First-principles data

crystal & symmetry & system & theory & result \\
\hline
PbSi$_{4}$C$_{4}$Sn & P3m1 & with the lattice vectors of GeSi$_{4}$C$_{4}$Sn & DFT (PBEsol) & mean nearest-neighbor separation 1.931 Å; average Pb-site bond length (3 nearest neighbors) 2.674 Å \\
HgBiAs & R3m & with the lattice vectors of HgSbAs & DFT (PBEsol) & mean nearest-neighbor separation 2.849 Å; average Bi-site bond length (3 nearest neighbors) 2.799 Å \\
rock-salt PbSe & Fm$\bar{3}$m & under +3.6% shear between [001] and [110] & HSE06 hybrid DFT & mean nearest-neighbor separation 3.086 Å; smallest first-neighbour distance of selenium 3.086 Å; longest Se–X distance (X = first-shell neighbor) 3.086 Å \\
Mo$_{4}$RuAlN$_{2}$ & P$\bar{6}$m2 & with the lattice vectors of Ti$_{4}$RuAlN$_{2}$ & r2SCAN meta-GGA & mean nearest-neighbor separation 2.258 Å; average Mo-site bond length (3 nearest neighbors) 2.117 Å \\
CuGePS & R3m & under +3.38% shear between [1$\bar{1}$00] and [11$\bar{2}$0] & r2SCAN meta-GGA & mean nearest-neighbor separation 2.216 Å; smallest first-neighbour distance of copper 2.221 Å; longest Cu–X distance (X = first-shell neighbor) 2.285 Å \\
Ba$_{2}$SrP$_{2}$O$_{6}$ & C2/m & with the lattice vectors of Ba$_{2}$SrB$_{2}$O$_{6}$ & r2SCAN meta-GGA & mean nearest-neighbor separation 1.858 Å; average P-site bond length (3 nearest neighbors) 1.568 Å \\
K3In2Br5 & I4/mmm & +1.12% shear strain between [110] and [001] & HSE06 hybrid DFT & mean nearest-neighbor separation 3.332 Å; smallest first-neighbour distance of potassium 3.327 Å; longest K–X distance (X = first-shell neighbor) 3.344 Å \\
Be$_{4}$SO$_{3}$ & Amm2 & +2% (001) biaxial strain, out-of-plane dimension fixed & r2SCAN meta-GGA & mean nearest-neighbor separation 1.710 Å; smallest first-neighbour distance of beryllium 1.606 Å; longest Be–X distance (X = first-shell neighbor) 1.827 Å \\